Simulation summary

formula  symmetry  system  functional  remark  result
NbMoN₂  P3̄m1  -  PBEsol  -  near-Fermi-level density of states (DOS, window half-width ≈ 0.2 eV) 0.380 states/eV per atom; mean magnitude of the group velocity on the Fermi surface 6.196 10⁵ m/s
ordered W₀.₅Mo₀.₅N  P3̄m1  +2.4% biaxial strain in the (0001) plane  PBE  -  near-Fermi-level density of states (DOS, window half-width ≈ 0.2 eV) 0.456 states/eV per atom; mean magnitude of the group velocity on the Fermi surface 6.911 10⁵ m/s; energy difference ΔE with respect to the unstrained lattice 22.30 meV atom⁻¹; mean in-plane stress (negative in compression) 14.47 GPa
InBAsBi  R3m  -  r2SCAN+D3(BJ)  -  near-Fermi-level density of states (DOS, window half-width ≈ 0.2 eV) 0.035 states/eV per atom
YScInN₃  P3m1  +1.5% biaxial strain in the (0001) plane  PBE  without LO-TO splitting  highest-frequency Γ mode without LO–TO splitting 556 cm⁻¹
SnPtSe₄  -  isolated sheet, -2% biaxial strain in its plane  PBEsol  -  electron affinity 4.61 eV
Co₃PtSi₄  R3  -  GFN1-xTB (tight binding)  -  atomic volume 12.6 A^3/atom
BiInGa2O6  R3  -  PBE  -  atomic volume 12.4 A^3/atom
Ni3In2  R-3m  -  PBE  -  near-Fermi-level density of states (DOS, window half-width ≈ 0.2 eV) 0.506 states/eV per atom
InAl₃AsBi₃  Cm  -  r2SCAN  -  atomic volume 30.9 A^3/atom
Ge₂BiSc₃Te₈  Pm  -  r2SCAN  -  enthalpy of formation -0.55 eV atom⁻¹
InGa₂As₃  I4̄m2  +1.2% biaxial strain in the (001) plane  PBEsol  without LO-TO splitting  highest-frequency Γ mode without LO–TO splitting 245 cm⁻¹
Pb2Si3C4Ge  P3m1  -0.75% biaxial strain in the (0001) plane  rev-vdW-DF2  -  atomic volume 14.9 A^3/atom
LaAu  Cmcm  +1% biaxial strain in the (001) plane  PET-OMat-S (machine-learned potential)  -  lowest optical-branch frequency at the BZ center (negative for an imaginary mode) 55.33 cm⁻¹
ordered ZnS₀.₂Se₀.₆Te₀.₂  Imm2  -  mBJ  doubtful  hole eff. mass (directional harmonic avg.) 0.600 m0
RbPdIn  F4̄3m  at 1.5 GPa  PBEsol  -  calculated bandgap 0.00 eV
Li2GeMoO6  R-3  -  MS2  -  enthalpy of formation -2.01 eV atom⁻¹
Al2B2N3Sb  Amm2  at 4 GPa  PBEsol  -  first-shell B bond distance (max.) 1.453 Å; dilatation ΔV/V -4.835 %
TiSiC₂  P3m1  -  PET-OMat-S (machine-learned potential)  -  atomic volume 11.9 A^3/atom
orthorhombic perovskite barium zirconium trisulfide  -  +3% biaxial strain in the (100) plane  PET-OMAD-S (machine-learned potential)  -  energy difference ΔE with respect to the unstrained lattice 10.40 meV atom⁻¹; mean in-plane stress (negative in compression) 2.312 GPa
Sr₂ScNbO₆  Amm2  -  PBEsol  -  calculated bandgap 1.64 eV
BaGeAs₂  P3m1  -  r2SCAN+D3(BJ)  doubtful  near-Fermi-level density of states (DOS, window half-width ≈ 0.2 eV) 0.419 states/eV per atom
ordered MgCl₁.₅Br₀.₅  P3m1  -  PET-MAD-S 1.6+D3(BJ) (machine-learned potential)  -  atomic volume 23.1 A^3/atom
PtNiGe₂  P2₁/c  -1.2% uniaxial strain along [001]  PBEsol  -  calculated bandgap 0.00 eV
beta-tritin tetranitride  -  -  PBEsol  without LO-TO splitting  highest-frequency Γ mode without LO–TO splitting 758 cm⁻¹